DFT results

Compound; Symmetry; Method; Mixing energy relative to InGa₃P₂Sb₂ and InGa₃As₂Sb₂ in the P4̄m2 structure [meV/atom]
AsGa₆In₂P₃Sb₄; Fmm2; HSE06 hybrid DFT; 0.439